Calculated properties

| compound | symmetry | method | remark | enthalpy of mixing ΔH_mix from the P21/c end members CuNbO3 and AgNbO3 [meV/atom] |
|---|---|---|---|---|
| CuAgNb2O6 | P21, monoclinic | r2SCANh | doubtful: it includes the strain energy of another functional's geometry | 24.36 |